Simulation summary

An O atom (bonded to 2 Ga and 1 Zn; to 1 In, 2 Ga and 1 Zn without the defect; 3.90 Å from the defect) at interstitial H (charge -1; as a hydroxyl; nearest metals Zn at 2.3 Å, Zn at 2.6 Å, Zn at 2.6 Å, In at 2.7 Å and Zn at 2.9 Å) in a-InGaZnO4 obtained at a quenching rate of 3 K ps⁻¹ was studied in r²SCAN (remark: not checked against measurements; a learned potential made the glass; metals trap two of the electrons, and in HSE06 such forms are almost never as stable as charge +1; includes a lasting rearrangement of the glass; without the cell's charged background, about 0.2 eV higher per unit of positive charge; with the core hole its sign may differ), where its initial-state contribution to the O 1s binding energy shift from the average over O atoms in the defect-free film equals 0.40 eV and its defect-induced initial-state shift in the O 1s binding energy of the same atom equals 0.04 eV.
Within r²SCAN, an O atom (bonded to 2 In and 1 Ga; 2.76 Å from the defect) at an O vacancy holding two H (charge 0; as two H on metals; the missing O was bonded to 3 In and 1 Ga; nearest metals In at 2.2 Å, In at 2.2 Å, In at 2.2 Å, Ga at 2.3 Å and In at 3.1 Å) in amorphous 4:1:1 indium-gallium-zinc oxide (remark: not checked against measurements; a learned potential made the glass; with the core hole its sign may differ) is found to have an initial-state contribution to the O 1s binding energy shift from the average over O atoms in the defect-free film of 0.49 eV and a defect-induced initial-state shift in the O 1s binding energy of the same atom of 0.32 eV.
Within r²SCAN, an O atom (bonded to 2 In and 1 Ga; 3.48 Å from the defect) at interstitial H (charge +1; as a hydroxyl; nearest metals Zn at 2.4 Å, In at 2.6 Å, Ga at 2.6 Å, In at 2.8 Å and In at 3.1 Å) in amorphous 5:1:3 indium-gallium-zinc oxide (remark: not checked against measurements; a learned potential made the glass; without the cell's charged background, about 0.2 eV higher per unit of positive charge; with the core hole its sign may differ) is found to have an initial-state contribution to the O 1s binding energy shift from the average over O atoms in the defect-free film of -0.18 eV and a defect-induced initial-state shift in the O 1s binding energy of the same atom of 0.17 eV.
Within r²SCAN, an O atom (bonded to 1 In and 2 Ga; 3.11 Å from the defect) at an O vacancy (charge 0; the missing O was bonded to 3 In and 1 Ga; nearest metals Ga at 1.8 Å, In at 1.8 Å, In at 2.2 Å, In at 2.5 Å and Ga at 3.3 Å) in amorphous In-Ga oxide (In:Ga = 1:1) (remark: not checked against measurements; a learned potential made the glass; with the core hole its sign may differ) is found to have an initial-state contribution to the O 1s binding energy shift from the average over O atoms in the defect-free film of 0.30 eV and a defect-induced initial-state shift in the O 1s binding energy of the same atom of -0.06 eV.